Simulation summary

Y2BiO5 in P-1; r²SCAN+rVV10; E_form: -2.9 eV atom⁻¹